Calculated properties

tetragonal TaRh₂Ni (I4/mmm, #139), (100) surface, 3.9 Å thick / PBEsol / density of states within about 0.2 eV of the Fermi level 0.887 states/eV per atom
tetragonal LuCo₂Ge₂ (I4/mmm, #139), (100) surface, 7.7 Å thick / MS-B86bl (remark: doubtful: it includes the strain energy of another functional's geometry) / surface energy 2.00 J/m²
orthorhombic BaNiGa₂ (Cmcm, #63), (001) surface, 10.6 Å thick / PET-OMat-S (machine-learned potential) / surface energy 0.66 J/m²
monoclinic ordered PbS₀.₇₅Se₀.₂₅ (P2₁/m, #11), (010) surface, 4.2 Å thick / HISS+SOC / calculated band gap 2.19 eV
monoclinic InSc₃O₆ (Cm, #8), zinc substituting for scandium (site 1 of 3), with 11.1% zinc / r2SCAN / net spin moment of the cell 1 μB / largest spin moment on one atom 0.202 μB
tetragonal YPt₂Cu₂ (I4/mmm, #139), (100) surface, 5.6 Å thick / PBEsol (remark: doubtful) / density of states within about 0.2 eV of the Fermi level 0.375 states/eV per atom
orthorhombic Ac₂FeN₃ (Immm, #71) / HISS / calculated widest gap near the Fermi level 0.862 eV / calculated gap between filled and empty levels 0.862 eV / largest spin moment on one atom 2.806 μB
trigonal Ru₂RhAl₃ (P3̄m1, #164) / HSE06 / calculated band gap 0.00 eV
orthorhombic TiW₃ (Immm, #71), (010) surface, 4.4 Å thick / EAM (force field) / surface energy 2.13 J/m²
titanite-type CaAlSiO₄F, antimony substituting for silicon, 1 of 4 replaced / r2SCAN / net spin moment of the cell 1 μB / largest spin moment on one atom 0.219 μB
rhombohedral Pd₂AuSn₄ (R3̄m, #166), (0001) surface, 9.2 Å thick / HSE06 / work function 4.07 eV
Ba4SrGaAl5 (P-6m2), neutral Ba vacancy (16-fold site), 44-atom cell / HSE06 / density of states within about 0.4 eV of the Fermi level 0.570 states/eV per atom
cubic FeCoAl₂ (Fm3̄m, #225), (110) surface, 6.0 Å thick / PBEsol / surface energy 2.53 J/m²
perovskite KVF3 (Pm-3m) / DD-RSH-CAM (remark: not the ground state) / calculated widest gap near the Fermi level 6.729 eV / calculated gap between filled and empty levels 6.729 eV / largest spin moment on one atom 2.490 μB
hexagonal CaCu₂Al (P6₃/mmc, #194) / PET-OMAD-S (machine-learned potential) / formation energy -0.24 eV per atom
Cu2Al3 (P-3m1), Sb substituting for Al (6-fold site), 1 in 18 / SevenNet-0 (machine-learned potential) / substitution energy 1.23 eV